Simulation summary

- PdSnTe<sub>4</sub> (P2/m): r2SCAN+rVV10 energy of exfoliation 30.1 meV/Å^2, energy per atom required to isolate a layer from the bulk 150 meV atom⁻¹, work function of the layer 5.02 eV, monolayer thickness between outermost atomic centers 3.33 Å, basal spacing of the crystal 5.47 Å
- Zr<sub>2.5</sub>Y<sub>2.5</sub>Si<sub>3</sub> (P6<sub>3</sub>/mcm), statistically disordered mixed crystal: DFT (r2SCAN) ΔH<sub>mix</sub> 82.1 meV atom⁻¹, regular solution parameter Ω 0.525 eV per shared site, density 5.11 g/cm3, (V − V<sub>Vegard</sub>)/V<sub>Vegard</sub> -0.9 %
- AgInP<sub>2</sub>Se<sub>6</sub> (P-31c), Cl on the Se site (Cl<sub>Se</sub>), under the most favorable growth conditions for the defect: r2SCAN+rVV10 with HSE06 band edges formation energy E<sub>f</sub> of the defect with charge +1 for a Fermi level at the top of the valence band 0.23 eV, formation energy E<sub>f</sub> of the defect with charge -1 for a Fermi level at the top of the valence band 1.93 eV
- ordered Sc<sub>0.25</sub>Ga<sub>0.75</sub>N (Cm), O on the N site (O<sub>N</sub>), Wyckoff position 2a (0.56, 0, 0.24): hybrid DFT (HSE06) charge-state transition level (0/+1) referenced to the VBM 3.36 eV, charge-state transition level (0/+1) under the CBM 0.03 eV
- Mn<sub>3</sub>Sn<sub>2</sub>Ge (10-10) (P6/mmm), top layer half a layer of MnGe, then Sn: DFT (r2SCAN) sphere-integrated magnetic moment of the topmost manganese atoms 3.80 μB
- aluminium nitride, Be–S complex (Be<sub>Al</sub>–S<sub>N</sub>): hybrid DFT (HSE06) pairing energy (positive = bound) for E<sub>F</sub> at the VBM 0.77 eV, pairing energy (positive = bound) for E<sub>F</sub> at midgap 1.48 eV, pairing energy (positive = bound) for E<sub>F</sub> at the CBM 1.17 eV, pairing energy (positive = bound) for neutral defects 5.76 eV
- NdAgPb (10-12) (P6<sub>3</sub>mc), top layer half a layer of Ag, then Pb and 2 Nd: DFT (r2SCAN) vacuum work function 3.40 eV
- C15 SrPd<sub>2</sub> (100), top layer Sr, then 2 Pd and, on the other side, top layer 2 Pd, then Sr: DFT (r2SCAN) surface energy γ̄ (mean of top and bottom surfaces) 1.16 J/m2, mean tensile surface stress averaged over in-plane directions 1.5 N/m
- delafossite copper(I) gallium oxide (R-3m), Ga interstitial (Ga<sub>i</sub>): r2SCAN with HSE06 band edges (remark: further charges may be stable) zero-phonon line for electron capture in charge state +2 1.66 eV, lattice relaxation energy for electron capture by the +2 charge state 0.32 eV, PL peak position for radiative electron capture by the +2 charge state 1.34 eV, FWHM at room temperature of the luminescence from electron capture by a centre of charge +2 0.34 eV
- HfRuP (0001) (P-62m), top layer Ru<sub>3</sub>P<sub>2</sub>, then Hf<sub>3</sub>P: DFT (r2SCAN) vacuum work function 4.88 eV
- Ba<sub>3</sub>Al<sub>2</sub>Si<sub>2</sub> (011) (Immm), top layer half a layer of Ba, then Ba and Si: DFT (r2SCAN) direction-averaged surface stress (tensile positive) 0.8 N/m
- Ca6GaN5 (P63/mcm), N on Ga's site: hybrid DFT (HSE06) (remark: further charges may be stable) charge-state transition level (+1/+2) referenced to the VBM 1.53 eV, charge-state transition level (+1/+2) under the CBM 0.10 eV, charge-state transition level (0/+1) referenced to the VBM 1.60 eV, charge-state transition level (0/+1) under the CBM 0.03 eV
- Ag2HgSiS4 (Pmn21), (120) surface, ending in Ag over S, Hg (out of HgS), S (out of HgS) and S, from the bulk band edges: DFT (r2SCAN) E<sub>vac</sub> − E<sub>CBM</sub> 4.55 eV
- ordered Cd<sub>0.8</sub>Zn<sub>0.2</sub>Se (01-120) (R3m), top layer Cd<sub>4</sub>ZnSe<sub>5</sub>, then Cd<sub>4</sub>ZnSe<sub>5</sub>, from the bulk band edges: r2SCAN+rVV10 E<sub>vac</sub> − E<sub>CBM</sub> 4.91 eV
- MnRuRhSb (F-43m), neutral Ru vacancy, Ru-rich: DFT (r2SCAN) formation energy before geometry optimization 0.07 eV, change in net magnetic moment -1.9 μB
- CH<sub>2</sub>HgN<sub>5</sub> (P2<sub>1</sub>/c): r2SCAN+rVV10 energy of exfoliation 19.2 meV/Å^2, energy per atom required to isolate a layer from the bulk 74 meV atom⁻¹, ionization potential of the 2D sheet 5.85 eV, single-layer electron affinity 2.20 eV
- Cs<sub>2</sub>Ge<sub>2</sub>Se<sub>5</sub> (010) (C2/c), top layer Se, then 2 Se: r2SCAN+rVV10 Se surface-atom displacement along the outward normal, referenced to the slab center 0.03 Å
- BaHf<sub>2</sub>O<sub>5</sub> (C2/m), Pr on the Ba site (Pr<sub>Ba</sub>), Wyckoff site 4i, x = 0.15, y = 0, z = 0.5: r2SCAN with HSE06 band edges (remark: further charges may be stable) unpaired electron count excluding 4f shells at charge +1 0.00, unpaired electron count excluding 4f shells at charge 0 1
- ScMnGe (0001) (P-62m), top layer Sc<sub>3</sub>Ge, then Mn<sub>3</sub>Ge<sub>2</sub>: DFT (r2SCAN) vacuum work function 3.69 eV
- tetragonal IrRhLaGe₂ (P4/nmm, no. 129), (101) facet, terminated by 2 La over RhGe: DFT (r2SCAN) vacuum work function 2.26 eV
- Sr<sub>2</sub>Bi<sub>2</sub>O<sub>7</sub> (001) (Imma), top layer half a layer of O, then half a layer of Sr<sub>2</sub>Bi<sub>2</sub>, half a layer of O and O: DFT (r2SCAN) direction-averaged surface stress (tensile positive) 0.1 N/m
- magnesium gallium oxide (P4<sub>1</sub>22), Al on the Mg site (Al<sub>Mg</sub>), under the most favorable growth conditions for the defect: r2SCAN with HSE06 band edges (remark: further charges may be stable) formation energy E<sub>f</sub> of the defect with charge +1 for a Fermi level at the top of the valence band -3.71 eV, formation energy E<sub>f</sub> of the defect with charge 0 for a Fermi level at the top of the valence band 1.00 eV
- YMo6Se8 (R-3), (10-11) surface, ending in half a plane of Y over Se: DFT (r2SCAN) vacuum work function 4.74 eV
- Rh<sub>2</sub>CoSn (101) (I4/mmm), top layer half a layer of Sn, then Rh: DFT (r2SCAN) Sn surface-atom displacement along the outward normal, referenced to the slab center -0.07 Å